First-principles data

[r²SCAN ΔSCF on r²SCAN+rVV10 geometries] hydroxylated (0001) slab of wurtzite ZnO (bridging OH: 5.6 nm⁻²), surface Zn atom (bonded to 3 O, and to N of the adsorbate; 1.2 Å below the adsorbate-free surface's top heavy atom) beside intact adsorbed SiMe3(NMe2), coverage 0.92 × 10¹⁴ cm⁻² (remark: its lab check passed, but had no case like this; the slab has an unscreened polarization field; a bond of the surface opens): final-state contribution to the Zn 2p3/2 core-level shift relative to the substrate peak = 0.05 eV